Calculations on the (11-20) surface of ZnGeN2 (space group R3m) (8.0 Å film) with LDA yield a calculated direct band gap of 0.412 eV. When bulk ZnGeN2 (Pna21) is measured, the band gap is 3.4 eV (photoluminescence).
With PBE, we obtain for the SnSi3C2Ge2(11-20) surface (space group P3m1, #156) (9.1 Å thick film) (remark: doubtful: the gap is so narrow that the bands may be crossed or inverted) a calculated direct band gap of 0.133 eV.